{"formula": "O vacancy with 2 Y substituting for 2 adjacent Hf near the monoclinic HfO2(001)/amorphous SiO2 interface", "case": "0.2 Å from interface 1, on the monoclinic HfO2 side", "xc": "TASK", "remark": "one site in one model; a metastable level in HSE06; the same calculation in HSE06 missed its lab check", "thermodynamic transition level ε(-1/-2) referenced to the valence band maximum of monoclinic HfO2 [eV]": 3.00}